Computed values

compound  symmetry  system  theory  mean distance from C to 3 Al neighbours (for the defect's C) [Å]
wurtzite AlN  P63mc  carbon–vacancy defect pair (CN–VN), charge 0, Cs symmetry  HSE06 at r2SCAN's lattice  1.884